{"formula": "CaN2", "sg": "I4/mmm", "case": "(101) surface, ending in half a plane of N over half a plane of N and Ca", "xc": "DFT-r2SCAN", "outward displacement of the outermost N atoms relative to the slab centre [Å]": -0.22}
{"formula": "In2VTe4", "sg": "P-3m1", "case": "(0001) surface, ending in Te over In", "xc": "r2SCAN+rVV10", "outward displacement of the outermost Te atoms relative to the slab centre [Å]": 0.00}
{"formula": "HfRh4SiZn2", "sg": "#123", "case": "(001) surface plane, terminated by a half layer of ZnSi over 2 Rh", "xc": "DFT-r2SCAN", "outward displacement of the outermost Zn atoms relative to the slab centre [Å]": -0.04, "outward displacement of the outermost Si atoms relative to the slab centre [Å]": -0.62}
{"formula": "CaIn2P2", "sg": "P63/mmc", "case": "(10-11) surface, ending in half a plane of CaIn2 over In", "xc": "DFT-r2SCAN", "outward displacement of the outermost In atoms relative to the slab centre [Å]": -0.46, "outward displacement of the outermost Ca atoms relative to the slab centre [Å]": -0.26}
{"formula": "GeSe2", "sg": "#43", "case": "(100) surface plane, terminated by a half layer of Ge over Se", "xc": "r2SCAN+rVV10", "outward displacement of the outermost Ge atoms relative to the slab centre [Å]": -1.20}
{"formula": "wurtzite GaN", "sg": "#186", "case": "(10-10) surface plane, terminated by GaN over GaN", "xc": "DFT-r2SCAN", "outward displacement of the outermost Ga atoms relative to the slab centre [Å]": -0.27, "outward displacement of the outermost N atoms relative to the slab centre [Å]": -0.03}
{"formula": "strontianite (CO3Sr)", "case": "(101) surface plane, terminated by 2 O over SrC", "xc": "DFT-r2SCAN", "outward displacement of the outermost O atoms relative to the slab centre [Å]": -0.09}
{"formula": "AgGeNbO5", "sg": "#15", "case": "(100) surface plane, terminated by O over O and AgGeNbO", "xc": "DFT-r2SCAN", "outward displacement of the outermost O atoms relative to the slab centre [Å]": 0.41}